Crystal & Symmetry & Method & Result \\
\hline
Sr$_{8}$Li & I4/mmm & r²SCAN & mean Bader charge (Li) 0.82 e; mean Bader charge (Sr) 0.04 e \\
Al$_{3}$Pt$_{4}$Sr$_{2}$ & Cmce & r²SCAN & mean Bader charge (Sr) 1.36 e; mean Bader charge (Pt) -2.02 e; mean Bader charge (Al) 1.79 e \\